Calculated properties

With PBEsol+U, we obtain for MgZnSe2 (R3m) (-3.6% biaxial strain in the (0001) plane) a V/N of 23 Å^3/atom.
With r2SCAN, we obtain for ordered Si₀.₅Ge₀.₁₂₅Sn₀.₃₇₅ (Pmm2) (+1.6% biaxial strain in the (010) plane, other dimensions held) a softest optical mode frequency at q = 0 (negative if unstable) of 70.43 1/cm.
With r2SCAN, we obtain for ZrTi2RuN4 (R3m) a V/N of 10 Å^3/atom.
With optB88-vdW, we obtain for Y₂MoNbSi₂ (P-4m2) (remark: doubtful) a V/N of 20 Å^3/atom.